Computed values

With DFT-PBEsol, we obtain for ScTaB2 [Pmn21] (+0.75% uniaxial strain along [010]) an atomic volume of 12 Å^3/atom.
With MACE-MPA-0 (machine-learned potential), we obtain for trigonal CoPt2Si6 [P-3m1] an atomic volume of 15 Å^3/atom.
With PET-OMat-S (machine-learned potential), we obtain for tetragonal Ca2TiFeO6 [P4/mmm] an atomic volume of 12 Å^3/atom.
With PBEsol+D3, we obtain for rhombohedral AlBiO3 [R-3] (ε_biax = +2.4% in the (0001) plane) (remark: doubtful: it relaxed to a cell whose proportions differ from the given one's by over 8%) an atomic volume of 13 Å^3/atom.
Calculations on Fe6PtNi [P4/mmm] with DFT-PBEsol yield an atomic volume of 12 Å^3/atom.
With PET-OMat-S (machine-learned potential), we obtain for cubic MoCo2 [Fd-3m] an atomic volume of 12 Å^3/atom.
With LAK, we obtain for In5PAs4 [I-4m2] an atomic volume of 29 Å^3/atom.
With DFT-PBE, we obtain for trigonal Co5Ag6Cu [P3m1] (ε_biax = -3.6% in the (10-10) plane) an atomic volume of 14 Å^3/atom.